Simulation summary

HSE06 (relaxed in HSE06) + transition-state theory with r2SCAN prefactors run on O-site vacancy in an amorphous InGaZnO4 model cooled at 3 K/ps, simulation cell of 168 atoms, sample ID 2 (remark: a learned potential made the glass; not checked against measurements; corrected for the glass's own relaxation) finished: effective activation energy of defect diffusion, charge state +2, 100 to 400 °C = 1.55 eV, log10 of the diffusion prefactor in cm²/s (charge +2, 100 to 400 °C) = 0.6